First-principles data

Q: What does PBE give for ScVBC [Pmmn]?
A: The largest spin moment on one atom is 0.000 μB.